amorphous Ga-Zn oxide (Ga:Zn = 5:1), O atom (bonded to 3 Ga; 2.91 Å from the defect) at an O vacancy (charge 0; the missing O was bonded to 3 Ga; nearest metals Ga at 1.5 Å, Ga at 1.6 Å, Ga at 2.8 Å, Ga at 3.1 Å and Ga at 3.7 Å)
functional: HSE06 on r2SCAN geometries
remark: such values missed their lab check; a learned potential made the glass
NQCC C_Q for ¹⁷O: 6.42 MHz

amorphous multicomponent oxide with In, Ga and Zn cations in a mole ratio of 1:4:1, O atom (bonded to 3 Ga; 2.84 Å from the defect) at an O vacancy (charge +2; the missing O was bonded to 3 Ga; nearest metals Ga at 2.4 Å, Ga at 2.7 Å, Ga at 2.9 Å, Ga at 3.3 Å and Ga at 3.5 Å)
functional: HSE06 on r2SCAN geometries
remark: such values missed their lab check; a learned potential made the glass
NQCC C_Q for ¹⁷O: 4.95 MHz